Computed values

crystal & space group & method & strongest IR peak position [cm⁻¹] & integrated intensity of the strongest infrared absorption band [km/mol] & total infrared absorption intensity [km/mol] & maximum polar-mode LO frequency ω$_{LO}$ [cm⁻¹] \\
\hline
CaInGaF$_{6}$ & P312 & DFT-r2SCAN & 359 & 730 & 2408 & 513 \\
Sr$_{5}$(BO$_{3}$)$_{3}$Br & C222$_{1}$ & DFT-r2SCAN & 1195 & 2846 & 11558 & 1354 \\
Ca$_{3}$B$_{2}$S$_{6}$ & C2/c & DFT-r2SCAN & 875 & 980 & 5019 & 904 \\
Tl2P2S6 & Immm & DFT-r2SCAN & 532 & 1270 & 3162 & 669 \\
Sr2Al2SiO7 & P21 & DFT-r2SCAN & 804 & 651 & 7211 & 1050 \\
beta-Na$_{2}$CuP$_{2}$O$_{7}$ & - & r2SCAN and HSE06 & 1029 & 1635 & 6080 & 1236 \\
Sr$_{2}$NiN$_{2}$ & I4/mmm & r2SCAN and HSE06 & 737 & 1818 & 3595 & 836 \\
AgCuAl$_{2}$Te$_{4}$ & I-4 & r2SCAN+rVV10 and r2SCAN & 315 & 624 & 1628 & 331 \\
CaAsP & C2 & DFT-r2SCAN & 251 & 237 & 637 & 417 \\
Ba2EuTaO6 & R-3 & r2SCAN and HSE06 & 503 & 2971 & 12233 & 690 \\
beta-MnO$_{2}$ & P4$_{2}$/mnm & r2SCAN+U and HSE06 & 614 & 2014 & 5023 & 832 \\
NaIO$_{3}$ & Pnma & DFT-r2SCAN & 737 & 507 & 1806 & 831 \\
LiVO(PO$_{4}$) & Pnma & r2SCAN+U and HSE06 & 991 & 1747 & 8359 & 1213 \\
KCuZrSe$_{3}$ & Cmcm & DFT-r2SCAN & 87 & 611 & 2565 & 249 \\
TlCoCl$_{3}$ & P6$_{3}$/mmc & r2SCAN+U and HSE06 & 157 & 274 & 732 & 279 \\
NaSnP & P6$_{3}$mc & r2SCAN+rVV10 and r2SCAN & 272 & 603 & 872 & 325 \\